First-principles data

Crystal & Symmetry & System & Method & Remark & Result & experimental value \\
\hline
RuNbMo$_2$O$_{10}$ & P4mm & - & DFT-PBE & - & DOS within ~0.4 eV of E$_F$ 0.299 states/eV per atom & - \\
NbMo$_2$N$_3$ & P$\bar{3}$m1 & - & DFT-PBE & - & DOS within ~0.4 eV of E$_F$ 0.443 states/eV per atom & - \\
La3Ni4Si4 & Immm & - & DFT-r2SCAN & - & DOS within ~0.4 eV of E$_F$ 0.725 states/eV per atom & - \\
La$_3$Sn$_4$ & Cmcm & - & r2SCAN+SOC & - & DOS within ~0.4 eV of E$_F$ 0.441 states/eV per atom & - \\
NbW$_2$MoSe$_8$ & P$\bar{6}$m2 & -4.5% biaxial strain in the (0001) plane & PBE+D3(BJ) & - & DOS within ~0.4 eV of E$_F$ 0.273 states/eV per atom; energy relative to the unstrained structure 61.01 meV per atom; ⟨σ$_∥$⟩ (tension positive) -11.19 GPa & - \\
Hf3V3Al6C10 & P-3m1 & - & DFT-PBE & - & DOS within ~0.4 eV of E$_F$ 0.227 states/eV per atom & - \\
Ta$_6$NbC$_7$ & Immm & - & r2SCAN+rVV10 & - & DOS within ~0.4 eV of E$_F$ 0.305 states/eV per atom & - \\
AlB$_2$As$_3$ & P$\bar{3}$m1 & at 3 GPa & PBE+D3(BJ) & - & DOS within ~0.4 eV of E$_F$ 0.329 states/eV per atom & - \\
diplatinum silicide & Pnma & - & r2SCAN+rVV10 & - & DOS within ~0.4 eV of E$_F$ 0.138 states/eV per atom & - \\
TaSiC$_2$ & P3m1 & - & DFT-PBE & - & DOS within ~0.4 eV of E$_F$ 0.238 states/eV per atom & - \\
Mg$_{14}$ZnSb & P$\bar{6}$m2 & - & DFT-PBEsol & - & DOS within ~0.4 eV of E$_F$ 0.403 states/eV per atom & - \\
SnSiGe$_8$C$_2$ & Cm & +1.6% biaxial strain in the (010) plane & r2SCAN+rVV10 & - & DOS within ~0.4 eV of E$_F$ 0.085 states/eV per atom & - \\
Sc$_2$NbVAl$_4$Sb$_4$ & C222 & +0.8% biaxial strain in the (010) plane & DFT-PBE & - & DOS within ~0.4 eV of E$_F$ 0.542 states/eV per atom & - \\
TaNbWC3 & P-62c & - & RPBE & - & DOS within ~0.4 eV of E$_F$ 0.449 states/eV per atom & - \\
VSiC2 & P3m1 & on the lattice of NbSiC2 & DFT-r2SCAN & - & DOS within ~0.4 eV of E$_F$ 0.381 states/eV per atom & - \\
manganese diboride & P6/mmm & - & DFT (LDA) & - & DOS within ~0.4 eV of E$_F$ 0.313 states/eV per atom; maximum local spin moment 1.970 Bohr magnetons & ordered moment 2.6 μB (for Mn, 77 K) \\
Pd$_4$SiGe$_3$ & P2$_1$/m & - & r2SCAN+SOC & - & DOS within ~0.4 eV of E$_F$ 0.268 states/eV per atom & - \\
TiV$_3$Co$_4$Si$_4$ & Pm & +1.6% uniaxial strain along [100] & DFT-PBE & - & DOS within ~0.4 eV of E$_F$ 0.737 states/eV per atom & - \\
Ti$_4$S$_7$Te & Pm & +2% biaxial strain in the (001) plane & PBE+D3(BJ) & doubtful & DOS within ~0.4 eV of E$_F$ 0.484 states/eV per atom & - \\
Ta$_5$Ge$_3$ & I4/mcm & +1% biaxial strain in the (001) plane & DFT-r2SCAN & - & DOS within ~0.4 eV of E$_F$ 0.353 states/eV per atom; energy relative to the unstrained structure 3.875 meV per atom; ⟨σ$_∥$⟩ (tension positive) 3.749 GPa & - \\
Th$_2$Co$_{17}$ & R$\bar{3}$m & - & DFT-r2SCAN & - & DOS within ~0.4 eV of E$_F$ 0.970 states/eV per atom; spin polarization near E$_F$ -66.12 %; maximum local spin moment 1.877 Bohr magnetons & - \\
Li$_2$MnTa$_3$O$_8$ & R3m & +3% uniaxial strain along [0001], other dimensions held & rSCAN & - & DOS within ~0.4 eV of E$_F$ 0.280 states/eV per atom; spin polarization near E$_F$ 8.21 %; maximum local spin moment 4.344 Bohr magnetons & - \\
ZrTi$_2$NbSi$_8$ & Pm & +2% uniaxial strain along [100] & MS2 & - & DOS within ~0.4 eV of E$_F$ 0.347 states/eV per atom & - \\
Mo3ReS8 & Pmm2 & +1.6% biaxial strain in the (010) plane, other dimensions held & rev-vdW-DF2 & - & DOS within ~0.4 eV of E$_F$ 0.308 states/eV per atom; energy relative to the unstrained structure 5.840 meV per atom; ⟨σ$_∥$⟩ (tension positive) 3.296 GPa & - \\